With LDA, we obtain for the polar Pca2₁ phase of Hf0.5Zr0.5O2 with 6.25 cat.% Gd and compensating vacancies on 1.56% of O sites ((111) film, +1% biaxial strain, Hf15Zr15Gd2O63 SQS cell, single domain, axis 1 = long axis, axis 3 ∥ P (fluorite reference)) (remark: not checked against measurements) an effective thin-film piezoelectric coefficient d33,f (substrate-clamped, along the surface normal) of -0.88 pm/V. With ωB97M-V/SMD//B3LYP-D4 with no outer waters, we obtain for aqueous [Cu(NH3)(OH)] (linear, singlet) an IAO charge on Cu of 0.67 e, an intrinsic atomic orbital charge on the ammonia ligand of 0.15 e, an OH ligand charge (IAO) of -0.82 e and a q_IAO(most positive H) of 0.369 e. Calculations on B-substituted wurtzite GaN (4.17% cation-site substitution) ((0001) film, in-plane biaxial strain +1%, a single quasi-random Ga46B2N48 configuration, best (lowest) unconstrained path found for reversing P in 48 f.u.) with r2SCAN (remark: not checked against measurements) yield a ferroelectric switching barrier of 104.8 meV per formula unit. Calculations on the {100}-microfaceted close-packed step (A step) on the (111) surface of cobalt disilicide (CoSi2) (CaF2-type, no reconstruction, vicinal (223) with 15.2 Å wide terraces ending in a complete Si-Co-Si trilayer, step one trilayer high, 2nd-lowest-energy edge (PBEsol, mid-range μ), stoichiometric, minimum edge CN = 5 on Si) with r²SCAN+rVV10 on rescaled PBEsol geometries (remark: this method missed its lab check) yield a step energy per repeat unit along the edge of 1193 meV and a step formation energy β per unit length of 317.9 meV/Å. With transition-state theory on rev-vdW-DF2//r²SCAN+rVV10 (no better than guessing on published processes), we obtain for the initial uptake of HfCl4 after the inhibitor bis(dimethylamino)dimethylsilane (100 Pa; a full layer wherever it stays) on clean (110) surface of tungsten in comparison with amorphous SiO2 bearing 4.1 OH per square nanometer (precursor pressure of 10 Pa) (remark: this method missed its lab check on sticking probabilities; first steps on ideal surfaces, not a film's selectivity; one patch of a glass that a learned potential made; the limits are for a further step that takes 1 s or no time; the slab has a lower form; this approach missed its lab check on selectivity; uptake on SiO2 is rough; uptake on W(110) is rough) a lower limit of log10 r_uptake(W(110)) − log10 r_uptake(SiO2) at 150 °C of -6.5, a lower limit of log10 r_uptake(W(110)) − log10 r_uptake(SiO2) at 250 °C of -7.7, an upper limit of log10(R_W(110)/R_SiO2) for uptake at 150 °C of -3.2 and an upper limit of log10(R_W(110)/R_SiO2) for uptake at 250 °C of -2.5. Calculations on the aqueous oxidation of the Ge-Si bond of Ge(GeH3)(SiH3)(OH)-SiH3 (a cluster model of SiGe) by peracetic acid (3 further explicit waters, etchant at 1 mol/L, multistep oxidation) with ωB97M-V/SMD//B3LYP-D4 (remark: this method missed its lab check) yield a reactant complex (RC) electronic energy relative to infinitely separated reactants of -43.1 kJ/mol, an electronic energy of the first saddle point (Si–O bond formation) measured from the separated reactants of 14.3 kJ/mol, an electronic energy of the first intermediate relative to the separated reactants (with the bond whole) of 2.6 kJ/mol, an electronic energy of the hydrogen-transfer transition state (TS2) referenced to the infinitely separated reactants of 6.7 kJ/mol, an electronic energy of the second intermediate relative to the separated reactants (with the bond whole) of -8.5 kJ/mol and an electronic energy of the third transition state relative to the separated reactants (Ge-O forms, Ge-Si breaks and O-O breaks) of 9.9 kJ/mol. Calculations on Hf_Al in aluminum arsenide (AlAs) (charge state +1, free-carrier scattering neglected) with HSE06 (partly with r²SCAN force constants) + T-matrix and Boltzmann transport (remark: the same calculation in r2SCAN missed its lab check on dopants that give free carriers; the defect's scattering is probably a little low) yield a 300 K lattice thermal conductivity at a defect density of 1E17 cm-3 of 99.2 W m⁻¹ K⁻¹, a lattice component of the thermal conductivity at room temperature with 1 × 10¹⁸ defects per cm³ of 92.5 W m⁻¹ K⁻¹, a phonon thermal conductivity at room temperature and a defect density of 1 × 10¹⁹ cm⁻³ of 65.8 W m⁻¹ K⁻¹, a kph (300 K, defect conc. 1e20 cm⁻³) of 27.7 W m⁻¹ K⁻¹ and a kL (300 K, defect conc. 1e21 cm⁻³) of 8.82 W m⁻¹ K⁻¹. With HSE06+rVV10 on r²SCAN+rVV10 geometries, we obtain for one Ag atom on free-standing pristine monolayer 1H-MoS2 (remark: the same calculation in r2SCAN+rVV10 missed its lab check) an Eb at the lowest-energy site, relative to the free atom (positive = bound) of 0.72 eV and a ΔETS for atom permeation, referenced to the gas-phase atom of 5.31 eV.